Cs2Pd3Te4 in Fmmm; r²SCAN+rVV10; electron effective mass m_n* (density of states) 1.3 m_0; CB effective density of states at 300 K 3.7e+19 cm⁻³; splitting between the lowest and second-lowest conduction bands 0.48 eV; hole effective mass m_p* 0.79 m_0; density of states effective mass of holes 1.5 m_0; effective density of states at the valence band edge at 300 K 4.7e+19 cm⁻³
CoPaNpS4 in P-1; r²SCAN; electron effective mass m_n* (density of states) 7.9 m_0; CB effective density of states at 300 K 5.6e+20 cm⁻³; E(next same-spin CB) − E(lowest CB) 0.05 eV; hole effective mass m_p* 1.2 m_0; density of states effective mass of holes 1.3 m_0; effective density of states at the valence band edge at 300 K 3.7e+19 cm⁻³
ordered Rb0.5K1.5CuP in Pm; r²SCAN+rVV10; electron effective mass m_n* (density of states) 0.49 m_0; CB effective density of states at 300 K 8.5e+18 cm⁻³; splitting between the lowest and second-lowest conduction bands 0.47 eV; hole effective mass m_p* 3.9 m_0; density of states effective mass of holes 4.5 m_0; effective density of states at the valence band edge at 300 K 2.4e+20 cm⁻³
C13H20ClGaN2O2 in P-1; r²SCAN+rVV10; electron effective mass m_n* (density of states) 6.7 m_0; CB effective density of states at 300 K 4.4e+20 cm⁻³; splitting between the lowest and second-lowest conduction bands 0.02 eV; hole effective mass m_p* 22 m_0; density of states effective mass of holes 11 m_0; effective density of states at the valence band edge at 300 K 9.2e+20 cm⁻³
Na6CrP4 in P6_3mc; r²SCAN; electron effective mass m_n* (density of states) 6.4 m_0; CB effective density of states at 300 K 4.1e+20 cm⁻³; splitting between the lowest and second-lowest conduction bands 0.00 eV; hole effective mass m_p* 2.0 m_0; density of states effective mass of holes 5.8 m_0; effective density of states at the valence band edge at 300 K 3.5e+20 cm⁻³
CuMg2F6 in P4_2/mnm; r²SCAN; electron effective mass m_n* (density of states) 41 m_0; CB effective density of states at 300 K 6.6e+21 cm⁻³; E(next same-spin CB) − E(lowest CB) 0.00 eV; density of states effective mass of holes 43 m_0; effective density of states at the valence band edge at 300 K 7.1e+21 cm⁻³; separation of the two highest valence bands in the VBM spin channel 0.00 eV
witherite (BaCO3) in Pnma; r²SCAN; electron effective mass m_n* (density of states) 0.93 m_0; CB effective density of states at 300 K 2.3e+19 cm⁻³; splitting between the lowest and second-lowest conduction bands 0.65 eV; hole effective mass m_p* 3.6 m_0; density of states effective mass of holes 6.7 m_0; effective density of states at the valence band edge at 300 K 4.3e+20 cm⁻³
C17H18N2S2 in P-1; r²SCAN+rVV10; electron effective mass m_n* (density of states) 6.6 m_0; CB effective density of states at 300 K 4.3e+20 cm⁻³; splitting between the lowest and second-lowest conduction bands 0.02 eV; hole effective mass m_p* 4.7 m_0; density of states effective mass of holes 5.2 m_0; effective density of states at the valence band edge at 300 K 3e+20 cm⁻³
RhSbO4 in P21/c; r²SCAN; electron effective mass m_n* (density of states) 2.7 m_0; CB effective density of states at 300 K 1.1e+20 cm⁻³; splitting between the lowest and second-lowest conduction bands 0.40 eV; hole effective mass m_p* 3.2 m_0; density of states effective mass of holes 5.7 m_0; effective density of states at the valence band edge at 300 K 3.4e+20 cm⁻³
Cs2AgPuCl6 in Fm-3m; r²SCAN+rVV10; electron effective mass m_n* (density of states) 5.7 m_0; CB effective density of states at 300 K 3.4e+20 cm⁻³; E(next same-spin CB) − E(lowest CB) 0.04 eV; E_CBM(opposite spin) − E_CBM 1.62 eV; density of states effective mass of holes 25 m_0; effective density of states at the valence band edge at 300 K 3.2e+21 cm⁻³
Sb2O5 in Cmmm; r²SCAN; electron effective mass m_n* (density of states) 0.18 m_0; CB effective density of states at 300 K 1.9e+18 cm⁻³; splitting between the lowest and second-lowest conduction bands 3.58 eV; hole effective mass m_p* 2.2 m_0; density of states effective mass of holes 4.9 m_0; effective density of states at the valence band edge at 300 K 2.7e+20 cm⁻³
C14H32MgN10O16 in P-1; r²SCAN+rVV10; electron effective mass m_n* (density of states) 18 m_0; CB effective density of states at 300 K 2e+21 cm⁻³; splitting between the lowest and second-lowest conduction bands 0.15 eV; density of states effective mass of holes 23 m_0; effective density of states at the valence band edge at 300 K 2.8e+21 cm⁻³; energy separation ΔE to the next valence band 0.00 eV
Tl2InI3 in Immm; r²SCAN+rVV10; electron effective mass m_n* (density of states) 0.73 m_0; CB effective density of states at 300 K 1.6e+19 cm⁻³; splitting between the lowest and second-lowest conduction bands 0.76 eV; hole effective mass m_p* 0.39 m_0; density of states effective mass of holes 0.86 m_0; effective density of states at the valence band edge at 300 K 2e+19 cm⁻³
Mg2InNpO6 in R3; r²SCAN; electron effective mass m_n* (density of states) 27 m_0; CB effective density of states at 300 K 3.6e+21 cm⁻³; E(next same-spin CB) − E(lowest CB) 0.01 eV; E_CBM(opposite spin) − E_CBM 0.49 eV; hole effective mass m_p* 7.1 m_0; density of states effective mass of holes 12 m_0
H-type lanthanum disilicate in P-1; r²SCAN; electron effective mass m_n* (density of states) 31 m_0; CB effective density of states at 300 K 4.2e+21 cm⁻³; splitting between the lowest and second-lowest conduction bands 0.00 eV; hole effective mass m_p* 12 m_0; density of states effective mass of holes 10 m_0; effective density of states at the valence band edge at 300 K 8e+20 cm⁻³
Li4SmTm3Te8 in R-3m; r²SCAN+rVV10; electron effective mass m_n* (density of states) 0.95 m_0; CB effective density of states at 300 K 2.3e+19 cm⁻³; splitting between the lowest and second-lowest conduction bands 0.00 eV; hole effective mass m_p* 0.58 m_0; density of states effective mass of holes 1.9 m_0; effective density of states at the valence band edge at 300 K 6.4e+19 cm⁻³
C4H16Mn2N2O14P2 in P2_1/c; r²SCAN+U+rVV10; electron effective mass m_n* (density of states) 8.8 m_0; CB effective density of states at 300 K 6.5e+20 cm⁻³; E(next same-spin CB) − E(lowest CB) 0.00 eV; density of states effective mass of holes 24 m_0; effective density of states at the valence band edge at 300 K 2.9e+21 cm⁻³; separation of the two highest valence bands in the VBM spin channel 0.00 eV
Rb3Y3HfSe8 in R-3m; r²SCAN+rVV10; electron effective mass m_n* (density of states) 0.65 m_0; CB effective density of states at 300 K 1.3e+19 cm⁻³; splitting between the lowest and second-lowest conduction bands 0.21 eV; hole effective mass m_p* 0.72 m_0; density of states effective mass of holes 1.7 m_0; effective density of states at the valence band edge at 300 K 5.5e+19 cm⁻³
SrYAuS3 in P2_1/m; r²SCAN; electron effective mass m_n* (density of states) 0.44 m_0; CB effective density of states at 300 K 7.4e+18 cm⁻³; splitting between the lowest and second-lowest conduction bands 0.90 eV; hole effective mass m_p* 0.57 m_0; density of states effective mass of holes 0.98 m_0; effective density of states at the valence band edge at 300 K 2.4e+19 cm⁻³
SrCrAsO6 in P312; r²SCAN+U; electron effective mass m_n* (density of states) 4.6 m_0; CB effective density of states at 300 K 2.5e+20 cm⁻³; E(next same-spin CB) − E(lowest CB) 0.25 eV; E_CBM(opposite spin) − E_CBM 1.08 eV; hole effective mass m_p* 2.2 m_0; density of states effective mass of holes 2.1 m_0
Cs2VI2Cl4 in Immm; r²SCAN+U+rVV10; electron effective mass m_n* (density of states) 1.5 m_0; CB effective density of states at 300 K 4.5e+19 cm⁻³; E(next same-spin CB) − E(lowest CB) 0.19 eV; E_CBM(opposite spin) − E_CBM 0.93 eV; hole effective mass m_p* 1.6 m_0; density of states effective mass of holes 2.2 m_0
C10H16N6S in P-1; r²SCAN+rVV10; electron effective mass m_n* (density of states) 11 m_0; CB effective density of states at 300 K 9.6e+20 cm⁻³; splitting between the lowest and second-lowest conduction bands 0.00 eV; hole effective mass m_p* 20 m_0; density of states effective mass of holes 12 m_0; effective density of states at the valence band edge at 300 K 1e+21 cm⁻³
Cs4KBr5 in I4/mmm; r²SCAN+rVV10; electron effective mass m_n* (density of states) 0.39 m_0; CB effective density of states at 300 K 6e+18 cm⁻³; splitting between the lowest and second-lowest conduction bands 0.34 eV; hole effective mass m_p* 8.0 m_0; density of states effective mass of holes 15 m_0; effective density of states at the valence band edge at 300 K 1.4e+21 cm⁻³
ordered CsScTe0.5Se1.5 in P3m1; r²SCAN+rVV10; electron effective mass m_n* (density of states) 1.6 m_0; CB effective density of states at 300 K 4.9e+19 cm⁻³; splitting between the lowest and second-lowest conduction bands 0.17 eV; hole effective mass m_p* 0.56 m_0; density of states effective mass of holes 1.5 m_0; effective density of states at the valence band edge at 300 K 4.7e+19 cm⁻³